[HSE06] ordered CoSn0.5Ge0.5 [P21/c] (remark: doubtful: it includes the strain energy of another functional's geometry): ΔH_f = 0.16 eV atom⁻¹